Compound  Symmetry  Functional  Shear elastic modulus [GPa]  Young's modulus [GPa]  Poisson's coefficient ν  Density ρ [g/cm³]  K [GPa]  Universal anisotropy index A^U
NiPt₂Si₂  P1̄, no. 2  r2SCAN meta-GGA  44.7  125  0.40  11.9  192  2.9